Simulation summary

| formula | symmetry | system | method | remark | Seebeck coefficient α for a doping density of 1e+18/cm³ at 300 K [μV K⁻¹] | Seebeck coefficient α for a doping density of 1e+19/cm³ at 300 K [μV K⁻¹] | Seebeck coefficient α for a doping density of 1e+20/cm³ at 300 K [μV K⁻¹] | Seebeck coefficient α for a doping density of 1e+21/cm³ at 300 K [μV K⁻¹] |
|---|---|---|---|---|---|---|---|---|
| LiSrB3S6 | Cc | holes | HSE06 + SOC | - | 655 | 457 | 263 | 82 |
| TiSi2O6 | C2/c | electrons | HSE06 + SOC | The electrons are so heavy that they may hop rather than move in bands, which the calculation assumes | -779 | -580 | -382 | -180 |
| Hf7TiO16 | P-1 | electrons | r2SCAN + SOC | The electrons are so heavy that they may hop rather than move in bands, which the calculation assumes | -738 | -540 | -341 | -137 |
| MoTe2 (molybdenum ditelluride) | P-6m2, no. 187 | valence-band holes | r2SCAN + SOC | The undoped crystal's own electrons and holes change the coefficient by 10 μV/K or more up to 10¹⁹ per cm³ at 900 K, and the second set's often at heavier doping and lower temperature too. Those values hang on the gap, and on giving electrons and holes the same relaxation time. r2SCAN usually makes a gap too narrow. HSE06 gives these bands a gap of 1.17 eV | 594 | 397 | 208 | 60 |